DFT results

H2 adsorbed on methylated amorphous SiO2 (a model of SiOCH), with 2.8 Si-CH3 and 1.4 OH per nm², carrying the product of O-H* + Ru(dmbd)(CO)3 → O-Ru(CO)3(dmbd·H)* (1.45 nm² cell) was studied in transition-state theory on optB88-vdW//r2SCAN+rVV10 (remark: not checked against measurements; one patch of a glass that a learned potential made; the slab may have a lower form), where its Arrhenius activation energy for molecular desorption (250 °C) equals 0.01 eV, its log10 of the molecular desorption rate constant in s⁻¹ at 150 °C equals 12.4, its log10 of the molecular desorption rate constant in s⁻¹ at 250 °C equals 12.5, its log10 of the molecular desorption rate constant in s⁻¹ at 350 °C equals 12.5 and its log10 of the molecular desorption rate constant in s⁻¹ at 450 °C equals 12.4.